Computed values

| formula | space group | case | method | result |
|---|---|---|---|---|
| (010)-oriented CdZn$_3$Te$_4$ surface | Cm, no. 8 | 10.9-Å-thick slab | r2SCAN+D4 | calculated band-gap energy 2.01 eV |
| Ti$_6$CSb$_2$ | P$\bar{6}$2m, no. 189 | Cl at the C position (Cl$_{\mathrm{C}}$), 1 out of 6 | DFT (LDA) | density of states within about 0.4 eV of the Fermi energy 0.930 states/eV per atom |
| TiPt2Cu | I4/mmm | - | TM | density of states within about 0.4 eV of the Fermi energy 0.414 states/eV per atom |
| Hf$_4$FeGa | P4/mcc, no. 124 | Pb at the Ga position (Pb$_{\mathrm{Ga}}$), 1 out of 4 | r2SCAN+rVV10 | density of states within about 0.4 eV of the Fermi energy 0.936 states/eV per atom |